{"formula": "HfNbSi", "sg": "P3m1", "case": "on the lattice of HfMoSi", "xc": "revPBE", "electronic density of states near the Fermi level (within about 0.2 eV) [states/eV per atom]": 0.573, "avg. Fermi velocity v_F [10⁵ m/s]": 4.790}